First-principles data

Within r2SCAN+SOC, the Pt_i[0] defect in ZnPtSc [Cmcm] (36 atoms per supercell) is found to have a density of states within about 0.4 eV of the Fermi level of 0.439 states/eV per atom.

Within DFT (PBEsol), the Na_Nb defect in A15 Nb3Te (1/24 substitution) is found to have a density of states within about 0.4 eV of the Fermi level of 0.570 states/eV per atom.